LuHfTaN4 (space group Cmc21); TASK; theoretical direct–fundamental bandgap difference (TASK): 0.35 eV
2H-CuAlO2 (space group P63/mmc); TASK; theoretical direct–fundamental bandgap difference (TASK): 0.57 eV